DFT results

r2SCAN meta-GGA run on CuPt-ordered InGaP2 (R3m), (11-20) surface, 10.0 Å film finished: surface energy = 0.73 J m⁻²
rev-vdW-DF2 run on TiTaC2 (R-3m), (11-20) surface, 9.3 Å film (remark: doubtful: it includes the strain energy of another functional's geometry) finished: surface energy = 3.94 J m⁻²
GGA-PBEsol run on HfMoAs₄ (Cm), (010) facet, 8.4 Å film finished: surface energy = 1.66 J m⁻²
EAM (force field) run on Nb (Im-3m), (111) surface, 6.7 Å film finished: surface energy = 2.50 J m⁻²; vs experiment: Nb (Im-3m): mean surface energy 2.1 J/m² (high temperature, near melting point)
MACE-MPA-0 (machine-learned potential) run on BiVN2F2 (Cmmm), (010) surface, 3.8 Å film finished: surface energy = 0.35 J m⁻²
GGA-PBE run on wurtzite magnesium telluride, (10-10) facet, 11.9 Å film finished: surface energy = 0.31 J m⁻²
SevenNet-l3i5 (machine-learned potential) run on NaCuSe (P4/nmm), (100) facet, 10.1 Å film finished: surface energy = 0.29 J m⁻²
AM05 run on MgZnO2 (C2/m), (100) surface, 19.3 Å film (remark: doubtful: it includes the strain energy of another functional's geometry) finished: surface energy = 1.05 J m⁻²
GGA-PBE run on M'-YTaO4 (P2/c), (010) surface, 16.3 Å film (remark: doubtful: it includes the strain energy of another functional's geometry) finished: surface energy = 0.62 J m⁻²
vdW-DF-C09 run on WRuO4 (Cmmm), (010) surface, 6.8 Å film (remark: doubtful: it includes the strain energy of another functional's geometry) finished: surface energy = 1.53 J m⁻²
MACE-MPA-0 (machine-learned potential) run on ZrMo₂N₃ (Cmc2₁), (010) facet, 15.0 Å film finished: surface energy = 1.52 J m⁻²
GGA-PBEsol run on LaZn₂ (Imma), (110) facet, 9.8 Å film finished: surface energy = 1.18 J m⁻²
GGA-PBEsol run on C40 VSi2 (P6222), (0001) surface, 10.5 Å film finished: surface energy = 2.39 J m⁻²
PET-MAD-S 1.6 (machine-learned potential) run on LiRuIn2 (Fm-3m), (110) surface, 6.8 Å film finished: surface energy = 1.03 J m⁻²
GGA-PBEsol run on fcc nickel, (001) facet, 5.3 Å film (remark: doubtful: it includes the strain energy of another functional's geometry) finished: surface energy = 2.60 J m⁻²; vs experiment: Ni (Fm-3m): mean surface energy 2.385 J/m² (high temperature, printed temperature unit doubtful)
GGA-PBE run on HfZr₂N₃ (Immm), (001) facet, 9.6 Å film (remark: doubtful: it includes the strain energy of another functional's geometry) finished: surface energy = 2.47 J m⁻²